According to r²SCAN, TiNbAl [P63/mmc] (+1.2% shear strain between [11-20] and [1-100]) has a density of states N(E) averaged over approximately E_F ± 0.2 eV of 0.423 states/eV per atom, a ΔE vs. the undeformed cell of 0.650 meV per atom and a shearing stress of 1.030 GPa. At the LDA level, Pb2CdS3 [Cmcm] shows a cell volume per atom of 23.0 Å³ per atom.